Computed values

According to r²SCAN, a (001)-oriented Bi<sub>3</sub>GaO<sub>6</sub> surface (P2<sub>1</sub>/c, monoclinic) (8.1 Å thick film) has a conduction band minimum below the vacuum level of 2.4 eV.